Simulation summary

crystal  symmetry  system  method  energy relative to the unstrained cell [meV/atom]  shear stress [GPa]
AlBP2  R3m, #160  +1.2% shear, axes [1-100] and [0001]  PBEsol  0.430  0.724